Computed values

zinc-blende SiGe (F-43m), vacancy of Si next to interstitial H, an ordered alloy, charge 0, spin 1/2, about Cs symmetry | DD-PBE0 on HSE06 geometries | total spin-up minus spin-down population of the Ge atoms 0.64 electrons | total spin-up minus spin-down population of the H atoms 0.04 electrons | total spin-up minus spin-down population of the Si atoms 0.32 electrons
clean (111) facet of Cu, HfCl4 adsorbed on a full inhibitor layer of 1,2,4-triazole (bound by triazole → C2H2N3* + ½ H2; 5.4 per nm²), less one molecule per cell,, 1.48 nm² cell, gas at 10 Pa | transition-state theory on r2SCAN+rVV10 (remark: not checked against measurements; the inhibitors move aside, over an unknown barrier; with estimated vibrations) | log10 θ_eq of the intact molecule at 250 °C, neglecting reactions 0.0
reaction Rh(CH2CHCH2)(CO)2(g) + 17/2 O3(g) → Rh(s) + 3 CO2(g) + 2 CO(g) + 17/2 O2(g) + 5/2 H2O(g) | ωB97M-V with measured sublimation enthalpies (remark: this method missed its lab check) | ΔH(298 K) of reaction -34.83 eV
splitting of SiF3-OSiH3 (model cluster for SiO2) at its Si–O bond by the OH⁻ anion together with the N(CH3)4⁺ cation in aqueous medium, 3 further explicit waters, etchant at 1 mol/L, its parts already together, associative path | r2SCAN-D4/SMD//B3LYP-D4 (remark: this method missed its lab check) | Gibbs energy of activation at 25 °C taken as the largest increase from the reactants or any preceding minimum 60.1 kJ/mol | log10 of the Eyring rate constant per bond (s⁻¹) at 25 °C and 1 M preassociated etchant 2.3